{"formula": "Ni₇Zn₃", "sg": "C2/m, #12", "xc": "optB86b-vdW", "density of states within about 0.4 eV of the Fermi energy [states/eV per atom]": 1.072, "spin polarization around the Fermi energy [%]": -23.51, "maximum atom-resolved spin moment [Bohr magnetons]": 0.301}
{"formula": "ZrMo₂B₄", "sg": "C2/m, #12", "xc": "rMS-RPBEl", "density of states within about 0.4 eV of the Fermi energy [states/eV per atom]": 0.354}
{"formula": "TaW₂MoSe₈", "sg": "P6̄m2, #187", "case": "neutral Liᵢ center, 36-atom supercell", "xc": "r2SCAN", "density of states within about 0.4 eV of the Fermi energy [states/eV per atom]": 0.352}
{"formula": "Y2Cu6Al", "sg": "P-3m1", "xc": "r2SCAN", "density of states within about 0.4 eV of the Fermi energy [states/eV per atom]": 0.462}
{"formula": "LaAl₂Si₂", "sg": "I4/mmm, #139", "xc": "HISS", "density of states within about 0.4 eV of the Fermi energy [states/eV per atom]": 0.396}
{"formula": "Sc2FeZnB", "sg": "C2/m", "xc": "PBEsol", "density of states within about 0.4 eV of the Fermi energy [states/eV per atom]": 0.749, "spin polarization around the Fermi energy [%]": -15.67, "maximum atom-resolved spin moment [Bohr magnetons]": 0.452}
{"formula": "Sc2AgGa", "sg": "Fm-3m", "case": "neutral Sc vacancy, 32-atom cell", "xc": "TM", "density of states within about 0.4 eV of the Fermi energy [states/eV per atom]": 0.773}
{"formula": "YRuIn₃", "sg": "Pm3̄m, #221", "case": "neutral V_Y center, 30-atom supercell", "xc": "r2SCAN+SOC", "density of states within about 0.4 eV of the Fermi energy [states/eV per atom]": 0.476}
{"formula": "cobalt metal (Co)", "sg": "Fm3̄m, #225", "case": "Hf_Co center, 3.7% Hf substitution", "xc": "r2SCAN", "density of states within about 0.4 eV of the Fermi energy [states/eV per atom]": 0.754, "spin polarization around the Fermi energy [%]": -64.94, "total spin moment m_s of the cell [Bohr magnetons]": 45.87, "maximum atom-resolved spin moment [Bohr magnetons]": 1.974}
{"formula": "CaTl3", "sg": "Pm-3m", "xc": "HSE12s", "density of states within about 0.4 eV of the Fermi energy [states/eV per atom]": 0.458}
{"formula": "Co₄AgAl₅", "sg": "P4/mmm, #123", "xc": "PBEsol", "density of states within about 0.4 eV of the Fermi energy [states/eV per atom]": 0.475}
{"formula": "TiCo₂Ni", "sg": "P4/mmm, #123", "xc": "r2SCAN+rVV10", "remark": "doubtful", "density of states within about 0.4 eV of the Fermi energy [states/eV per atom]": 0.519, "spin polarization around the Fermi energy [%]": -82.98, "maximum atom-resolved spin moment [Bohr magnetons]": 1.337}
{"formula": "UWB₄", "sg": "Cmmm, #65", "case": "neutral V_U center, 24-atom supercell", "xc": "HSE06", "density of states within about 0.4 eV of the Fermi energy [states/eV per atom]": 0.172, "spin polarization around the Fermi energy [%]": 22.84, "maximum atom-resolved spin moment [Bohr magnetons]": 1.635}
{"formula": "LaAuSi", "sg": "P6₃/mmc, #194", "case": "neutral V_Si center, 24-atom supercell", "xc": "vdW-DF-cx", "density of states within about 0.4 eV of the Fermi energy [states/eV per atom]": 0.654}
{"formula": "Mn₅ZnGa₄", "sg": "P4/mmm, #123", "case": "Ge_Ga center (site 1 of 2), 12.5% Ge substitution", "xc": "r2SCAN", "density of states within about 0.4 eV of the Fermi energy [states/eV per atom]": 0.561, "spin polarization around the Fermi energy [%]": -22.23, "total spin moment m_s of the cell [Bohr magnetons]": 31, "maximum atom-resolved spin moment [Bohr magnetons]": 3.382}
{"formula": "La2TiIr3Si4", "sg": "P-4m2", "xc": "HSE06", "density of states within about 0.4 eV of the Fermi energy [states/eV per atom]": 0.517}
{"formula": "TiPdZnAl", "sg": "F4̄3m, #216", "xc": "LDA", "density of states within about 0.4 eV of the Fermi energy [states/eV per atom]": 0.660}
{"formula": "TaNb2MoS8", "sg": "Cm", "case": "neutral Ta interstitial, 24-atom cell", "xc": "r2SCAN+D3(BJ)", "remark": "doubtful: the cells may differ in a second way, such as a distortion that only some of them made, so their differences needn't come from the stated change", "density of states within about 0.4 eV of the Fermi energy [states/eV per atom]": 0.395}
{"formula": "PdAu₃Cu₃Sn₅", "sg": "Cm, #8", "xc": "PBEsol", "density of states within about 0.4 eV of the Fermi energy [states/eV per atom]": 0.376}
{"formula": "ZrTi₆N₇", "sg": "I4/mmm, #139", "case": "Cl_N center (site 1 of 4), 14.3% Cl substitution", "xc": "HSE06", "density of states within about 0.4 eV of the Fermi energy [states/eV per atom]": 0.338}
{"formula": "Ba6IrPt2", "sg": "R-3", "xc": "HSE06", "density of states within about 0.4 eV of the Fermi energy [states/eV per atom]": 0.549}
{"formula": "Sr₃Cu₂O₇", "sg": "I4/mmm, #139", "xc": "PBEsol", "density of states within about 0.4 eV of the Fermi energy [states/eV per atom]": 0.583}
{"formula": "RuPtO₄", "sg": "P2₁/c, #14", "case": "neutral V_O center (next to 2 Pt and 1 Ru), 24-atom supercell", "xc": "HSE06", "density of states within about 0.4 eV of the Fermi energy [states/eV per atom]": 0.135}
{"formula": "GaAl5N3As3", "sg": "P1", "case": "neutral Al vacancy (next to 5 As), 24-atom cell", "xc": "r2SCAN+D3(BJ)", "density of states within about 0.4 eV of the Fermi energy [states/eV per atom]": 0.192}